With transition-state theory with Eckart tunneling on r²SCAN-D4//ωB97X-D3(BJ), we obtain for the reaction SiH2I2(g) + SiHCl3(g) → SiHI2SiCl3(g) + H2(g) (remark: not checked against measurements) a log10 of the rate constant in cm³ molecule⁻¹ s⁻¹ (100 °C, high-pressure limit) of -48.8, a log10 of the rate constant in cm³ molecule⁻¹ s⁻¹ (200 °C, high-pressure limit) of -41.7, a log10 of the rate constant in cm³ molecule⁻¹ s⁻¹ (300 °C, high-pressure limit) of -37.0 and a log10 of the rate constant in cm³ molecule⁻¹ s⁻¹ (400 °C, high-pressure limit) of -33.6.